First-principles data

- layered hexagonal aluminum nitride(10-10) slab, 5.7 Å film: CHGNet 0.3.0 (machine-learned potential) surface energy 1.37 J/m2
- InAlPSb [R3m], (11-20) surface, 6.4 Å film: PBEsol+D3(BJ) (remark: doubtful: it includes the strain energy of another functional's geometry) surface energy 0.93 J/m2
- rutile titanium dioxide(100) slab, 11.5 Å film: DFT-LDA (remark: doubtful: it includes the strain energy of another functional's geometry) surface energy 1.12 J/m2 [experimental value: TiO2 (rutile, P42/mnm): mean surface energy = 2.2 J/m² (surface enthalpy)]
- Sc<sub>2</sub>AlN<sub>3</sub>(001) slab [I4/mmm], 6.5 Å film: RPBE (remark: doubtful: it includes the strain energy of another functional's geometry) surface energy 0.83 J/m2